Computed values

crystal & space group & theory & result \\
\hline
orthorhombic CsYMnSe₃ & Cmcm & r2SCAN+rVV10 & volume 30.2 Å³/atom \\
monoclinic AgBiO₂ & P2₁/m & r2SCAN+rVV10 & electron mass (along b) 0.36 m_e; electron mass (at 3° from a) 0.44 m_e; electron mass (at 3° from the normal to the ab plane) 1.2 m_e \\